At the PBEsol level, a neutral V_Ge center (site 4 of 4) in monoclinic yttrium germanide (Y₄Ge₇) in No. 4 (44-atom cell, Y-rich) (remark: doubtful: a reported test of magnetic order or of stability may not show what is said of it) shows a ΔEf of -0.96 eV.
According to MACE-MPA-0 (machine-learned potential), a neutral Ga-on-In antisite (site 1 of 2) in In2Ga3BAs6 in Pmm2 (24-atom cell, from the pure elements) has a ΔEf of -0.31 eV.
At the SCAN level, a neutral V_Sn center (site 1 of 2) in monoclinic magnesium tin zinc oxide (Mg₃Sn₂ZnO₆) in No. 6 (24-atom cell, from the pure elements) (remark: doubtful: it includes the strain energy of another functional's geometry) shows a ΔEf of 1.61 eV.
According to PBEsol, a neutral V_Tb center in hexagonal terbium cobalt boride (TbCo₃B₂) in No. 191 (36-atom cell, from the pure elements) has a ΔEf of 4.36 eV.
At the PBEsol level, a neutral Al-on-Pt antisite in PtCuAl6 in P4/mmm (32-atom cell, from the pure elements) shows a ΔEf of 1.95 eV.
At the HSE06 level, a neutral Sn_Au center (next to 1 Ag, 6 In and 1 Sn) in triclinic intermetallic AgIn₆Au₅Sn₃ in No. 1 (30-atom cell, from the pure elements) (remark: doubtful: it includes the strain energy of another functional's geometry) shows a ΔEf of 1.12 eV.
According to HSE06, a neutral Sc vacancy in BaSc2HfO6 in Pmc21 (40-atom cell, from the pure elements) (remark: doubtful: it includes the strain energy of another functional's geometry) has a ΔEf of 13.02 eV.
At the HSE06 level, a neutral Ba vacancy (20-fold site) in Ba3Au2In7 in C2/m (36-atom cell, from the pure elements) (remark: doubtful: it includes the strain energy of another functional's geometry) shows a ΔEf of 3.20 eV.